First-principles data

Task: estimate the transition-state theory with Eckart tunneling on ωB97M-V//ωB97X-D3(BJ) (ωB97X-V for some structures) result for the gas-phase protolysis Ru(CH3)Cp(CO)2 + HCl → Ru(CH3)Cl(CO)2 + CpH (remark: this method missed its lab check on rates; part of the path wasn't followed, so the barrier may be higher).
Answer: base-10 logarithm of the limiting high-pressure rate constant k∞ in cm³ molecule⁻¹ s⁻¹ at 100 °C -31.5, base-10 logarithm of the limiting high-pressure rate constant k∞ in cm³ molecule⁻¹ s⁻¹ at 200 °C -27.5, base-10 logarithm of the limiting high-pressure rate constant k∞ in cm³ molecule⁻¹ s⁻¹ at 300 °C -24.8 and base-10 logarithm of the limiting high-pressure rate constant k∞ in cm³ molecule⁻¹ s⁻¹ at 400 °C -23.0

Task: estimate the transition-state theory with Eckart tunneling on PW6B95-D3(BJ)//ωB97X-D3(BJ) result for the vapor-phase silylation Pt(CH₃)₂(1,5-cod) + SiH₂Cl₂ → Pt(SiHCl₂)(CH₃)(1,5-cod) + CH₄ (cod: 1,5-cyclooctadiene) (remark: not checked against measurements).
Answer: base-10 logarithm of the limiting high-pressure rate constant k∞ in cm³ molecule⁻¹ s⁻¹ at 100 °C -23.0, base-10 logarithm of the limiting high-pressure rate constant k∞ in cm³ molecule⁻¹ s⁻¹ at 200 °C -21.5, base-10 logarithm of the limiting high-pressure rate constant k∞ in cm³ molecule⁻¹ s⁻¹ at 300 °C -20.6 and base-10 logarithm of the limiting high-pressure rate constant k∞ in cm³ molecule⁻¹ s⁻¹ at 400 °C -19.9

Q: What does transition-state theory with Eckart tunneling on CCSD(T)//ωB97X-D3(BJ) give for the gas-phase ligand exchange SiF4 + AlI3 → SiF3I + AlFI2 (remark: not checked against measurements; its basis overbinds saddles with such heavy atoms, so the barrier is probably too low)?
A: The base-10 logarithm of the limiting high-pressure rate constant k∞ in cm³ molecule⁻¹ s⁻¹ at 100 °C is -22.3, the base-10 logarithm of the limiting high-pressure rate constant k∞ in cm³ molecule⁻¹ s⁻¹ at 200 °C is -20.6, the base-10 logarithm of the limiting high-pressure rate constant k∞ in cm³ molecule⁻¹ s⁻¹ at 300 °C is -19.5 and the base-10 logarithm of the limiting high-pressure rate constant k∞ in cm³ molecule⁻¹ s⁻¹ at 400 °C is -18.7.

Q: What does transition-state theory with Eckart tunneling on PW6B95-D3(BJ)//ωB97X-D3(BJ) give for the gas-phase ligand-exchange reaction SiH(CH₃)₃ + SiH₄ → SiH₂(CH₃)₂ + SiH₃CH₃ (remark: not checked against measurements)?
A: The base-10 logarithm of the limiting high-pressure rate constant k∞ in cm³ molecule⁻¹ s⁻¹ at 100 °C is -52.6, the base-10 logarithm of the limiting high-pressure rate constant k∞ in cm³ molecule⁻¹ s⁻¹ at 200 °C is -44.3, the base-10 logarithm of the limiting high-pressure rate constant k∞ in cm³ molecule⁻¹ s⁻¹ at 300 °C is -38.9 and the base-10 logarithm of the limiting high-pressure rate constant k∞ in cm³ molecule⁻¹ s⁻¹ at 400 °C is -35.1.